Calculated properties

## LaSb5O12(10-14) covered by Os(0001)
r2SCAN+rVV10 results
remark: this method failed a lab check: work of separation
work of separation: 2.02 J/m²

## Cu3NbS4(110) covered by MgF2(100)
r2SCAN+rVV10 results
work of separation: 0.34 J/m²
interface dipole: -1.59 eV

## Mo2N(001) covered by NbAs(001)
r2SCAN+rVV10 results
remark: the work of separation and contact potential missed their lab checks
work of separation: 2.05 J/m²
contact potential: 0.68 eV

## AlN(11-20) covered by SrO(100)
r2SCAN+rVV10 results
work of separation: 2.34 J/m²
shortest distance across: 1.99 Å
interface dipole: -4.33 eV

## AgAlSe2(101) covered by MgGeP2(101), coincidence cell 3
r2SCAN+rVV10 results
work of separation: 0.92 J/m²
interface dipole: -0.51 eV

## InGaP2(100) [zincblende (110)] covered by CoGe2(110)
r2SCAN+rVV10 results
remark: this method failed a lab check: work of separation
work of separation: 1.51 J/m²

## AgYTe2(100) covered by Cu3TaSe4(110)
r2SCAN+rVV10 results
work of separation: 0.41 J/m²

## SiO2(101) [I-42d] covered by BeO(11-20)
r2SCAN+rVV10 results
work of separation: 1.22 J/m²
interface dipole: -0.93 eV

## Cmce P(010) on I-42d SiO2(101)
r2SCAN+rVV10 results
work of separation: 0.16 J/m²
shortest distance across: 2.92 Å
interface dipole: 0.24 eV

## TlInS2(0001) covered by Nb4O5(201)
r2SCAN+rVV10 results
remark: this method failed a lab check: work of separation
work of separation: 0.33 J/m²

## Pmc21 AlGaN2(010) [wurtzite (10-10)] on Cmcm CaPtO3(001)
r2SCAN+rVV10 results
work of separation: 3.69 J/m²
interface dipole: -1.26 eV

## LiPd(10-10) covered by Y2C3(100)
r2SCAN+rVV10 results
work of separation: 2.08 J/m²
contact potential: -0.24 eV

## NbAs(001) covered by LiZn(100)
r2SCAN+rVV10 results
remark: the work of separation and contact potential missed their lab checks
work of separation: 1.33 J/m²
contact potential: -1.10 eV

## Cu(111) on LiGaO2(100) (β-NaFeO2 structure)
r2SCAN+rVV10 results
remark: this method failed a lab check: a work of adhesion's change between two substrates
work of separation: 0.94 J/m²
work of adhesion (at most twice the metal's surface energy): 0.94 J/m²
contact angle: 119 degrees

## SrTiO3(100) covered by Cu3NbS4(100)
r2SCAN+rVV10 results
work of separation: 0.72 J/m²
interface dipole: 1.95 eV

## 6H SiC(0001)B on R-3 MgPSe3(0001)
r2SCAN+rVV10 results
work of separation: 0.43 J/m²
shortest distance across: 2.54 Å
interface dipole: 0.81 eV

## Gd3NbO7(100) covered by NiSb2(010)
r2SCAN+rVV10 results
remark: this method failed a lab check: work of separation
work of separation: 0.92 J/m²

## rock salt-type ZrC(110) covered by Cu(111)
r2SCAN+rVV10 results
work of separation: 2.98 J/m²
work of adhesion (at most twice the metal's surface energy): 2.98 J/m²
contact angle: 52 degrees

## CaMg2Bi2(10-11) covered by LiNbO3(11-20)
r2SCAN+rVV10 results
work of separation: 0.92 J/m²

## Si2N2O(100) covered by Pd4S(110)
r2SCAN+rVV10 results
remark: this method failed a lab check: work of separation
work of separation: 1.87 J/m²

## Gd2Sn2O7(110) covered by Pd3S(001)
r2SCAN+rVV10 results
remark: this method failed a lab check: work of separation
work of separation: 0.83 J/m²

## ZnGa2Se4(001) covered by XeF2(101)
r2SCAN+rVV10 results
work of separation: 1.39 J/m²

## SiO2(100) [I-42d] covered by BaSnO3(110)
r2SCAN+rVV10 results
work of separation: 2.27 J/m²
interface dipole: -0.53 eV

## cubic CdS(110) covered by SiO2(100) [I-42d]
r2SCAN+rVV10 results
work of separation: 0.60 J/m²
interface dipole: -0.04 eV